Ti4C3O (R-3m), (01-18) surface
functional: RPBE
remark: on (01−18), next to C and Ti
RPBE activation energy for N$_{2}$* dissociation: 2.09 eV
RPBE activation energy for N$_{2}$ dissociation from the gas phase: 1.89 eV
dissociative chemisorption energy of N$_{2}$ with fragments on neighbouring sites at the RPBE level: -0.07 eV
RPBE energy of the N$_{2}$ dissociation transition state relative to the gas-phase molecule and clean surface: 1.887 eV

V3Zn (Pm-3n), (211) surface
functional: RPBE
remark: on (211), next to V
RPBE activation energy for N$_{2}$* dissociation: 0.65 eV
dissociative chemisorption energy of N$_{2}$ with fragments on neighbouring sites at the RPBE level: -4.51 eV

CuIr$_{2}$La$_{3}$(001) surface (Pnma)
functional: RPBE
remark: on (001), next to La
RPBE activation energy for N$_{2}$* dissociation: 0.86 eV
RPBE activation energy for N$_{2}$ dissociation from the gas phase: 0.41 eV
dissociative chemisorption energy of N$_{2}$ with fragments on neighbouring sites at the RPBE level: -1.47 eV
RPBE energy of the N$_{2}$ dissociation transition state relative to the gas-phase molecule and clean surface: 0.406 eV

Ru$_{3}$W(0001) surface (P$\bar{6}$m2)
functional: RPBE
remark: on the second side of (0001), next to Ru
RPBE activation energy for N$_{2}$* dissociation: 1.80 eV
RPBE activation energy for N$_{2}$ dissociation from the gas phase: 1.48 eV
dissociative chemisorption energy of N$_{2}$ with fragments on neighbouring sites at the RPBE level: 0.57 eV
RPBE energy of the N$_{2}$ dissociation transition state relative to the gas-phase molecule and clean surface: 1.481 eV

Co1 Ga8 Sm2 (001) (P4/mmm)
functional: RPBE
remark: on the SmGa side of (001), next to Ga and Sm
RPBE activation energy for N$_{2}$* dissociation: 2.55 eV
RPBE activation energy for N$_{2}$ dissociation from the gas phase: 2.38 eV
RPBE energy of the N$_{2}$ dissociation transition state relative to the gas-phase molecule and clean surface: 2.377 eV

Fe3Co4Ge (P4/mmm), (112) surface
functional: RPBE
remark: on (112), next to Co and Fe
RPBE activation energy for N$_{2}$* dissociation: 1.53 eV
RPBE activation energy for N$_{2}$ dissociation from the gas phase: 1.43 eV
dissociative chemisorption energy of N$_{2}$ with fragments on neighbouring sites at the RPBE level: -0.38 eV
RPBE energy of the N$_{2}$ dissociation transition state relative to the gas-phase molecule and clean surface: 1.425 eV

Sn$_{4}$Rh$_{5}$Ba$_{2}$(010) surface (Fmmm)
functional: RPBE
remark: on (010), next to Ba, Rh and Sn
RPBE activation energy for N$_{2}$* dissociation: 4.59 eV
RPBE activation energy for N$_{2}$ dissociation from the gas phase: 3.43 eV
dissociative chemisorption energy of N$_{2}$ with fragments on neighbouring sites at the RPBE level: 2.37 eV
RPBE energy of the N$_{2}$ dissociation transition state relative to the gas-phase molecule and clean surface: 3.425 eV

Ga$_{2}$Co$_{3}$Mn$_{3}$(001) surface (Pmmm)
functional: RPBE
remark: on the MnCo side of (001), next to Co and Mn
RPBE activation energy for N$_{2}$* dissociation: 1.28 eV
RPBE activation energy for N$_{2}$ dissociation from the gas phase: 0.73 eV
dissociative chemisorption energy of N$_{2}$ with fragments on neighbouring sites at the RPBE level: -1.58 eV
RPBE energy of the N$_{2}$ dissociation transition state relative to the gas-phase molecule and clean surface: 0.726 eV

InCa$_{3}$O(100) surface (Pm$\bar{3}$m)
functional: RPBE
remark: on the CaIn side of (100), next to Ca and In
RPBE activation energy for N$_{2}$* dissociation: 1.39 eV
RPBE activation energy for N$_{2}$ dissociation from the gas phase: 1.25 eV
dissociative chemisorption energy of N$_{2}$ with fragments on neighbouring sites at the RPBE level: -0.01 eV
RPBE energy of the N$_{2}$ dissociation transition state relative to the gas-phase molecule and clean surface: 1.246 eV